Simulation summary

| Compound | Symmetry | System | Theory | Remark | Result |
|---|---|---|---|---|---|
| GeAs2Se4(10-14) slab | R-3m | terminated by Se over As, from the bulk band edges | r2SCAN+rVV10 | - | valence band maximum below the vacuum level 5.0 eV |
| NbTi3N4 | Pm-3m | dilute-limit Si incorporation | DFT-r2SCAN | it replaces Nb; with a chemical potential of -1.65 eV for the replaced atom | enthalpy of solution from the pure element 0.31 eV |
| delafossite AgLuO2(01-12) slab | - | terminated by O over LuAg, from the bulk band edges | DFT-r2SCAN | - | EA 3.0 eV |
| AgAsTeO6 | P-31c | Pm at the Ag position (PmAg), in equilibrium with the competing phases the host would decompose into | r2SCAN with HSE06 band edges | further charges may be stable | formation energy E_f of the defect with charge +2 for a Fermi level at the top of the valence band -0.94 eV |
| Mo2Ta2C3 | C2/m | - | DFT-r2SCAN | - | distance between the nearest molybdenum and carbon atoms 2.11 Å; distance between the nearest tantalum and carbon atoms 2.15 Å |
| Ga2S3(0 1 0) slab | Imm2 | terminated by GaS over S, from the bulk band edges | DFT-HSE06 | - | EA 4.2 eV |
| FeMnSe4 | C2/m | - | r2SCAN+rVV10 | - | single-layer work function Φ 5.27 eV; net magnetic moment of the monolayer 3.01 μB per formula unit; single-layer thickness (outermost atoms, center to center) 2.82 Å; interlayer spacing in the crystal 5.59 Å; shortest interlayer contact distance d_min 3.47 Å |
| AlCoFe(0001) slab | P3m1 | terminated by Al over Co and, on the other side, terminated by Co over Al | DFT-r2SCAN | - | average surface formation energy 2.43 J m-2; mean tensile surface stress τ (in-plane average) 0.1 N/m |